Simulation summary

Calculations on an O vacancy in the interfacial region of orthorhombic Hf0.5Zr0.5O2(100) on amorphous SiO2 (0.7 Å into the orthorhombic Hf0.5Zr0.5O2 from interface 1, at a site bonded to 1 Hf + 1 Zr) with HISS (remark: one site in one model; a lower state of another sort isn't counted; the same calculation in HSE06 missed its lab check) yield a CTL (+2/+1) relative to the o-Hf0.5Zr0.5O2 VBM of 5.05 eV. Calculations on H interstitial (H_i) near the interface, o-Hf0.5Zr0.5O2(100) on a-Al2O3 (1.4 Å into the orthorhombic Hf0.5Zr0.5O2 from interface 1, bonded to 1 O + 1 Zr at charge +1, bonded to 2 Hf + 1 Zr at charge -2) with r²SCAN (remark: one site in one model; one charge is only metastable; the H stays a proton, with its electrons on the stack's own atoms; the same calculation in HSE06 missed its lab check) yield a CTL (+1/0) relative to the o-Hf0.5Zr0.5O2 VBM of 4.51 eV.